Computed values

crystal, system, method, remark, "Hf 4f core-level shift relative to the free HfF4 molecule (solid BE from EF, molecular BE from E_vac) [eV]"
(010)-oriented monoclinic HfO2 between two (001)-oriented TiN electrodes with O added at an areal density of 3.7 nm⁻², Hf atom (bonded to 6 O at 1.99 to 2.27 Å; 3.4 Å from the defect's centre; 3.5 Å into the monoclinic HfO2(010) from the electrode's outer plane) at La on Hf's site (2.8 Å into the monoclinic HfO2(010) from the electrode's outer plane) in a stack, PBEsol ΔSCF on r²SCAN geometries, atoms' shifts narrowly missed their lab check; one small model of the interface; the oxide's binding energies are probably too high, -9.01